Calculated properties

Al on Zr's site next to interstitial H in monoclinic ZrO2 (P21/c) (charge -2, C1 symmetry, local vibrational mode: the 3rd highest of 3) was studied in r2SCAN meta-GGA, where its kinetic energy distribution (KED) fraction for the H atom in the defect equals 0.79, its mode kinetic energy fraction on O at 2.33 Å from the defect's H equals 0.09 and its mode kinetic energy fraction on O at 1.88 Å from the defect's Al equals 0.03.
The Vac(O)-C(Si) associate in alpha-quartz SiO₂ (charge +2, C1 symmetry, local vibrational mode: the highest of 2 found about its light atoms, mainly a stretch of O-C) was studied in r2SCAN meta-GGA (remark: further local modes may be missing), where its kinetic energy distribution (KED) fraction for the C atom in the defect equals 0.66, its mode kinetic energy fraction on O at 1.27 Å from the defect's C equals 0.23, its mode kinetic energy fraction on O at 1.28 Å from the defect's C equals 0.05 and its tilt of the defect C atom's oscillation direction away from the c-axis equals 47 °.
Within r2SCAN meta-GGA, the N(Si)-C(Si) associate in diamond cubic Si (charge 0, C3v symmetry, local vibrational mode: the highest of 2, 2-fold degenerate) is found to have a kinetic energy distribution (KED) fraction for the C atom in the defect of 0.80, a squared amplitude of the normalized mass-weighted eigenvector on a Si atom 1.90 Å from the defect C, largest of 3 such values of 0.06, a 2nd largest fractional contribution to the mode kinetic energy among the 3 Si neighbours 1.90 Å away from the C of the defect of 0.06 and a fraction of the mode's kinetic energy on a Si atom 1.90 Å from the defect's C atom (3rd largest fraction among 3 such atoms) of 0.06.
Within r2SCAN meta-GGA, the Si(Ga)-Fe(Ga) associate in hexagonal GaN (charge +1, C1 symmetry, local vibrational mode: the 6th highest of 7, in a phonon gap) is found to have a kinetic energy distribution (KED) fraction for the Si atom in the defect of 0.42, a mode kinetic energy fraction on N at 1.78 Å from the defect Si atom (higher value of 2 such neighbors) of 0.13, a mode kinetic energy fraction on N at 1.77 Å from the defect's Si of 0.06, a fraction of the mode's kinetic energy on an N atom 1.78 Å from the defect's Si (smaller fraction of 2 such atoms) of 0.06, a mode kinetic energy fraction on N at 1.79 Å from the defect's Si of 0.04 and a tilt of the defect Si atom's oscillation direction away from the c-axis of 78 °.
Within r2SCAN meta-GGA, the Hᵢ-Nb(Hf) associate in monoclinic HfO₂ (P2₁/c, #14) (charge +1, C1 symmetry, local vibrational mode: the 2nd highest of 2, a bend or wag of H across its bond to O) is found to have a kinetic energy distribution (KED) fraction for the H atom in the defect of 0.91 and a mode kinetic energy fraction on O at 0.98 Å from the defect's H of 0.05.
Within r2SCAN meta-GGA, the W(Mo)-O(S) associate in molybdenite (MoS₂) (P6₃/mmc, #194) (2H polytype, at the measured lattice, charge 0, Cs symmetry, local vibrational mode: the highest of 3) is found to have a kinetic energy distribution (KED) fraction for the O atom in the defect of 0.86, a kinetic energy fraction of the mode localized on the larger contributor of the 2 Mo neighbors at 2.08 Å from the defect O of 0.03, a fraction of the mode's kinetic energy on a Mo atom 2.08 Å from the defect's O atom (smaller fraction of 2 such atoms) of 0.02 and a tilt of the defect O atom's oscillation direction away from the c-axis of 10 °.
Within r2SCAN meta-GGA, interstitial O in zinc-blende SiGe (F-43m) (an ordered alloy, charge 0, Cs symmetry, local vibrational mode: the 2nd highest of 2) is found to have a kinetic energy distribution (KED) fraction for one silicon atom 1.61 Å from the defect's oxygen of 0.47, a kinetic energy distribution (KED) fraction for the O atom in the defect of 0.30, a kinetic energy distribution (KED) fraction for one germanium atom 1.79 Å from the defect's oxygen of 0.20 and an angle between ⟨110⟩ and the displacement of the defect O atom of 17 °.
Within r2SCAN meta-GGA, Al on Si's site next to interstitial C in 4H-SiC (P63mc) (4H polytype, charge -1, Cs symmetry, local vibrational mode: the 2nd highest of 2, in a phonon gap) is found to have a kinetic energy distribution (KED) fraction for the C atom in the defect of 0.19, a kinetic energy distribution (KED) fraction for one silicon atom 1.87 Å from the defect's carbon of 0.18, a proportion of the vibrational mode's kinetic energy localised on one carbon atom 1.35 Å from the defect's carbon of 0.18, a kinetic energy distribution (KED) fraction for one silicon atom 1.78 Å from the defect's carbon of 0.10, a kinetic energy fraction of the mode localized on a Si atom near the defect of 0.10 and a mode kinetic energy fraction on Al at 2.11 Å from the defect's C of 0.02.
Within r2SCAN meta-GGA, the Oᵢ-C(Al) associate in alpha-Al₂O₃ (R3̄c, #167) (charge +2, C1 symmetry, local vibrational mode: the 5th highest of 5) (remark: may lie within the host's longitudinal optical band) is found to have a mode kinetic energy fraction on O at 1.40 Å from the defect C atom (higher value of 2 such neighbors) of 0.28, a fraction of the mode's kinetic energy on an O atom 1.40 Å from the defect's C (smaller fraction of 2 such atoms) of 0.20, a mode kinetic energy fraction on O at 1.37 Å from the defect's C of 0.18, a kinetic energy distribution (KED) fraction for the O atom in the defect of 0.15 and a fraction of the mode's kinetic energy on one O atom 1.43 Å from the defect O atom of 0.11.
Within r2SCAN meta-GGA, the Hᵢ-Vac(N) associate in beta-Si₃N₄ (P6₃/m, #176) (charge -2, Cs symmetry, local vibrational mode: the only one, mainly a stretch of Si-H) is found to have a kinetic energy distribution (KED) fraction for the H atom in the defect of 0.97, a kinetic energy distribution (KED) fraction for one silicon atom 1.54 Å from the defect's hydrogen of 0.02 and a tilt of the defect H atom's oscillation direction away from the c-axis of 90 °.
The N(C)-As(C) associate in C (Fd3̄m, #227) (charge 0, Cs symmetry, local vibrational mode: the only one found about its light atoms) was studied in r2SCAN meta-GGA (remark: further local modes may be missing), where its kinetic energy distribution (KED) fraction for the N atom in the defect equals 0.50, its kinetic energy distribution (KED) fraction for one carbon atom 1.37 Å from the defect's nitrogen equals 0.24, its kinetic energy distribution (KED) fraction for one carbon atom 1.38 Å from the defect's nitrogen equals 0.21 and its angle between ⟨110⟩ and the displacement of the defect N atom equals 2 °.
Within r2SCAN meta-GGA, the Si(In)-N(O) associate in bixbyite In₂O₃ (Ia3̄, #206) (charge 0, C1 symmetry, local vibrational mode: the 7th highest of 7 found about its light atoms, mostly of atoms other than the defect's N and Si, in a phonon gap) (remark: the structure may be metastable in r2SCAN; may lie within the host's longitudinal optical band) is found to have a mode kinetic energy fraction on In at 2.20 Å from the defect's N of 0.02.